Calculated properties

PBE run on Al4P3As (space group R3m), +3% shear strain between [0001] and [11-20] finished: m_e* = 0.34 m0
PBE run on SrYZnTaO6 (space group F-43m), on the lattice of SrLaZnTaO6 finished: m_e* = 0.80 m0